Calculated properties

HSE06+D3(BJ)//r²SCAN+rVV10 gives the Mo_n cluster (n = 6) on silylated α-cristobalite SiO2(101) (OSiMe3 coverage 2.4 nm⁻², OH coverage 2.4 nm⁻²) (minimum-energy configuration found, non-reacted with the surface) (remark: the same calculation in r2SCAN+rVV10 missed its lab check; may include a change of the surface itself; an atom lies within the surface; rests on an intact structure that is metastable against reacting with the surface) a binding energy per atom against free atoms (positive if bound) of 2.79 eV and an energy to split into adsorbed clusters of 4 and 2 atoms of 4.04 eV. rev-vdW-DF2 gives 3-atom Mn cluster on clean Ge(100), p(2×2) asymmetric-dimer reconstruction (best structure found, including reacted configurations) (remark: the same calculation in r2SCAN+rVV10 missed its lab check; may include a change of the surface itself; an atom lies within the surface; it reacts with the surface, and a lower structure may well be missing) a binding energy per atom against free atoms (positive if bound) of 2.99 eV. HSE06+D3(BJ)//r²SCAN+rVV10 gives In_6 on H-terminated Si(100)-(2×1), one H per dimer atom (minimum-energy configuration found, non-reacted with the surface) (remark: the same calculation in r2SCAN+rVV10 missed its lab check; a larger cell may hold a lower, longer shape; rests on an intact structure that is metastable against reacting with the surface) a binding energy per atom against free atoms (positive if bound) of 1.83 eV and an energy to split into adsorbed clusters of 4 and 2 atoms of 1.34 eV. r²SCAN+rVV10 predicts that 5-atom Sb nucleus on a substrate-free MoS2 monolayer with one S vacancy for every 16 top S sites (minimum-energy configuration found, non-reacted with the surface) (remark: this method missed its lab check) has a binding energy per atom against free atoms (positive if bound) of 2.63 eV. DFT-PBEsol gives Pt_6/TiN(111)-Ti (clean surface, Ti-terminated) (minimum-energy configuration found, non-reacted with the surface) (remark: the same calculation in r2SCAN+rVV10 missed its lab check; a larger cell may hold a lower, longer shape; the program warned about an electronic state; the slab's magnetism may be an artefact) a binding energy per atom against free atoms (positive if bound) of 7.54 eV. DFT-PBEsol predicts that cluster of 3 Pt atoms on W(110) (minimum-energy configuration found, non-reacted with the surface) (remark: the same calculation in r2SCAN+rVV10 missed its lab check; the program warned about an electronic state) has a binding energy per atom against free atoms (positive if bound) of 7.22 eV. rev-vdW-DF2 predicts that a 3-atom Ni cluster on bare AlN(10-10) (lowest form found, unreacted with the surface) (remark: the same calculation in r2SCAN+rVV10 missed its lab check; the program warned about an electronic state; a cluster changed between flat and heaped in this method; the heaped form may be barely stable, or a saddle) has a binding energy per atom against free atoms (positive if bound) of 3.67 eV. DFT-PBEsol predicts that cluster of 6 Sn atoms on Mo(110) (minimum-energy configuration found, non-reacted with the surface) (remark: the same calculation in r2SCAN+rVV10 missed its lab check; a larger cell may hold a lower, longer shape; the program warned about an electronic state) has a binding energy per atom against free atoms (positive if bound) of 4.82 eV.